First-principles data

GeS [R3m], (11-20) surface, 22.6 Å film | DFT-PBEsol | specific surface energy 0.35 J m⁻²
InAlAsSb [R3m], Sn substituting for In, 1 in 7 | DFT-PBE (remark: doubtful) | cell parameter along the c axis 21.55 Å
4H-SnSe2, 2D sheet, 5 layers | HSE06@PBE (remark: doubtful) | electron affinity χ 5.28 eV; vs lab value: SnSe2 (P-3m1): electron affinity 5.18 eV (n-type)
monoclinic Ge3Si3N8 [Cc, monoclinic], oxygen-on-nitrogen substitution (ON) (site 1 of 8), 1 in 16 | DFT-PBE | cell length a 8.122 Å | unit cell dimension b 14.03 Å | cell parameter along the c axis 5.845 Å | average distance from the dopant site to its 3 nearest neighbors 1.917 Å | relative variation of the volume per atom 1.597 %
cubic PdTe2 [Pa-3, cubic], platinum-on-palladium substitution (PtPd), 1 in 8 | DFT-PBEsol | cell length a 6.567 Å | average distance from the dopant site to its 6 nearest neighbors 2.702 Å | relative variation of the volume per atom 0.104 %
orthorhombic TiMoP2 [Imm2, orthorhombic] | DFT-PBEsol | electronic density of states near the Fermi level (within about 0.4 eV) 0.293 states/eV per atom
rhombohedral TiNbC2 [R-3m, rhombohedral], phosphorus-on-carbon substitution (PC), 1 in 14 | TPSS (remark: doubtful: it includes the strain energy of another functional's geometry) | substitution energy 1.21 eV
monoclinic Pt3NiGeSi3 [Pm, monoclinic], gallium-on-silicon substitution (GaSi) (next to 2 Ge, 1 Ni and 5 Pt), 1 in 12 | DFT (r2SCAN) | electronic density of states near the Fermi level (within about 0.4 eV) 0.245 states/eV per atom
monoclinic Al2In2GaAs2Sb3 [Pm, monoclinic] | WC (remark: doubtful: it includes the strain energy of another functional's geometry) | ΔEf -0.17 eV/atom
trigonal VS2 [P-3m1, trigonal], 2D sheet, 3 layers | PW91 | electronic density of states near the Fermi level (within about 0.2 eV) 0.686 states/eV per atom
ZrTiSi2 [Pmn21], (010) surface, 6.7 Å film | r2SCAN+SOC | electronic density of states near the Fermi level (within about 0.2 eV) 0.458 states/eV per atom
GaAl4Sb5 [Imm2], (100) surface, 8.7 Å film | rev-vdW-DF2 | ionization potential 4.91 eV
cubic Mo3SiC4 [P-43m, cubic] | PET-OMat-S (machine-learned potential) | mean atomic volume 12.3 Å³ per atom
Bi2SbAsSe3Te3, sheet | SCAN (remark: doubtful) | ionization potential 5.63 eV
monoclinic Sn2Pb6Se5Te3 [Pm, monoclinic] | DFT-PBEsol | cell length a 8.770 Å | unit cell dimension b 4.375 Å | cell parameter along the c axis 12.43 Å | mass density 7.866 g/cm^3 | mean distance to the closest neighbouring atom 3.018 Å | ∠(a, c) of the conventional cell 90.07 degrees
monoclinic Zr2TiPtSi4 [Pm, monoclinic], neutral platinum-on-silicon antisite (PtSi) (next to 2 Pt, 3 Si, 1 Ti and 4 Zr), 32-atom cell, from the pure elements | DFT-PBE | E_f -0.69 eV
trigonal Ta2NbC3 [P-3m1, trigonal], vanadium-on-niobium substitution, 1 in 4 | PET-MAD-S 1.6 (machine-learned potential) | substitution energy 0.36 eV
monoclinic Ge2Si [C2/m, monoclinic], antimony-on-germanium substitution (SbGe) (next to 3 Ge and 1 Si), under +0.5% of biaxial strain in the (001) plane ({311} on the underlying cubic axes), 1 in 24 | GFN1-xTB (tight binding) | calculated HOMO-LUMO energy gap ΔEHL 0.000 eV
tetragonal Mg2AgAu [P4/mmm, tetragonal] | vdW-DF-cx | electronic density of states near the Fermi level (within about 0.4 eV) 0.288 states/eV per atom
cubic PdSe2 [Pa-3, cubic], rhodium-on-palladium substitution (RhPd), 1 in 8 | vdW-DF-cx (remark: doubtful: it includes the strain energy of another functional's geometry) | substitution energy -0.50 eV
tetragonal LiBeAs [P4/nmm, tetragonal], neutral beryllium vacancy (VBe), 48-atom cell | AM05 | calculated largest energy gap near the Fermi level 1.060 eV | calculated HOMO-LUMO energy gap ΔEHL 0.000 eV
wurtzite BeTe [P6_3mc, hexagonal], neutral beryllium vacancy (VBe), 48-atom cell | DFT-PBEsol | average outward breathing displacement of the defect's nearest neighbours -0.076 Å | maximum atomic displacement in the host lattice 0.101 Å
rock-salt LaTe [Fm-3m] | LAK | calculated energy band gap 0.00 eV; vs lab value: band gap 0 eV (NaCl type, a metal, no gap)
TiN [I4/mmm] | DFT-PBEsol | electronic density of states near the Fermi level (within about 0.4 eV) 0.404 states/eV per atom | direction-averaged ωp 7.910 eV | ωp (basal plane) 7.897 eV | c-axis Drude plasma frequency 7.935 eV | (ρλ)_avg over directions 5.926 10⁻¹⁶ Ω m² | in-plane ρλ product 5.936 10⁻¹⁶ Ω m²; vs lab value: TiN (Fm-3m): plasma energy 7 eV